Crystal, Case, Method, Remark, Result
Pb-for-Ba substitution at the (100) 180° domain wall of tetragonal BaTiO3, "coherently strained on SrTiO3, defect in the 0 charge state at (0, 0, 0) of the non-polar reference cell, areal defect density on the wall 1/65 Å⁻²", PBEsol on r2SCAN+rVV10 geometries, not checked against measurements; the defect partly reverses its neighbours, defect–domain-wall binding energy (positive = attractive) 0.000 eV; unsigned energy difference of the defect between the two domains 0.000 eV
Gd in place of Hf paired with a vacancy of O at the 180° domain wall on (100) in polar orthorhombic (Pca21) HfO2, "with the tetragonal pattern reversed and the polar layers in register, charge +1, defect at (0, 0, 0) and (0.25, -0.25, 0.25) of the non-polar parent's cell, 3-fold O site, one defect per 51 Å² of wall", HSE06 on r2SCAN+rVV10 geometries, "not checked against measurements; the wall slides freely from some places; uncorrected for its images' field, which can attract the wall", defect–domain-wall binding energy (positive = attractive) 1.498 eV
La substituting for Zr paired with an O vacancy at the 180° domain wall on (100) in polar orthorhombic (Pca2₁) ZrO2, "tetragonal distortion reversed and polar layers not offset, charge +1, defect at fractional (0, 0, 0) and (-0.25, -0.25, 0.25) of the non-polar parent cell, 3-coordinate O site, areal density one defect per 51 Å² of wall", r2SCAN on r2SCAN+rVV10 geometries, "not checked against measurements; a lower state, in which the wall leaves or distant rows reverse, isn't counted; the wall slides freely from some places; the wall is held partway through a step, so it depends on the defects' spacing; uncorrected for its images' field, which can attract the wall", defect–domain-wall binding energy (positive = attractive) 1.038 eV
germanium substituting for gallium at the 180-degree domain wall on (21-30) in wurtzite GaN, "IDB* with kinks 2.5 u.c. apart, migration step = shift of the existing kinks, q = +1, A_wall = 87 Å² per defect", r2SCAN on r2SCAN+rVV10 geometries, "not checked against measurements; uncorrected for its images' field, which can attract the wall", defect–domain-wall binding energy (positive = attractive) 0.103 eV; unsigned energy difference of the defect between the two domains 0.000 eV